HSE06 predicts that a (10-11)-oriented Ti6NO surface (space group P-31c) (8.0 Å thick) has a density of states within about 0.2 eV of the Fermi level of 0.546 states/eV per atom. PBEsol gives a (110)-oriented Zr4NO surface (space group I4_1md) (5.4 Å thick) a density of states within about 0.2 eV of the Fermi level of 1.343 states/eV per atom. PBEsol predicts that a (100) thin film of Mg2LaSnGe (t ≈ 9 Å, outermost Mg atoms replaced with Al) has a density of states within about 0.2 eV of the Fermi level of 0.565 states/eV per atom. r2SCAN predicts that TaRu5 (space group P-62m) has a density of states within about 0.2 eV of the Fermi level of 1.023 states/eV per atom. LDA gives the (11-20) surface of Hf3N (space group R-3c) (11.0 Å film) a density of states within about 0.2 eV of the Fermi level of 0.821 states/eV per atom. PBEsol gives a (100)-oriented MoFe4 surface (space group I4/m) (9.6 Å thick) a density of states within about 0.2 eV of the Fermi level of 0.982 states/eV per atom, a spin polarisation near the Fermi level of -13.26 % and a largest spin moment on one atom of 2.679 μB. HSE06 gives a (100)-oriented MgLa2Y surface (space group C2/m) (10.5 Å thick) (remark: doubtful) a density of states within about 0.2 eV of the Fermi level of 0.989 states/eV per atom. rVV10 gives a nanosheet of HfTiSe2Te2 (space group Cm) (3 layers thick) a density of states within about 0.2 eV of the Fermi level of 0.281 states/eV per atom.